Simulation summary

* Al₂ScInO₆ in I-42m, #121: mBJ harmonic average of the effective mass of holes over crystal directions 1.323 m_0
* Na3PO4 in I-42m, on the lattice of Na3VO4: RPBE+U (remark: doubtful) harmonic average of the effective mass of holes over crystal directions 6.280 m_0
* Pb4SSeTe2 in Pm: rVV10 harmonic average of the effective mass of holes over crystal directions 0.167 m_0
* antimony sulfobromide (SbSBr) in Pnma, #62: PBE+D3(BJ) harmonic average of the effective mass of holes over crystal directions 0.685 m_0
* ordered Ge₀.₁₂₅Si₀.₈₇₅ in R3m, #160: DFT (PBE) harmonic average of the effective mass of holes over crystal directions 0.201 m_0
* ordered CdS₀.₅Se₀.₅ in R3m, #160, ε_biax = +1.5% in the (0001) plane, all other strains zero: vdW-DF harmonic average of the effective mass of holes over crystal directions 0.342 m_0, strain energy 3.979 meV/atom, mean biaxial stress (tension positive) 1.382 GPa
* cubic perovskite cesium germanium bromide: DFT (PBE) harmonic average of the effective mass of holes over crystal directions 0.082 m_0
* Mg2HfGeO6 in R3: DFT-LDA (remark: doubtful) harmonic average of the effective mass of holes over crystal directions 1.647 m_0
* BiBaLi in P-62m, #189: r²SCAN+D3(BJ) harmonic average of the effective mass of holes over crystal directions 0.205 m_0
* titanium dioxide-II in Pbcn, #60: DFT (PBE) harmonic average of the effective mass of holes over crystal directions 1.528 m_0 [measured: TiO2 (anatase, I41/amd): hole mass 0.8 m_e]
* SnGeSi₂O₈ in Cmmm, #65, -1.6% (001) biaxial strain: optB88-vdW harmonic average of the effective mass of holes over crystal directions 1.410 m_0
* h-boron nitride, shear strain of +1.8% between the [1-100] and [11-20] directions: DFT-LDA (remark: doubtful) harmonic average of the effective mass of holes over crystal directions 0.927 m_0